Computed values

| Formula | Space group | Theory | Average DOS within approximately ±0.2 eV of the Fermi level [states/eV per atom] |
|---|---|---|---|
| La3ScBiSb3 | Amm2 | LAK | 0.106 |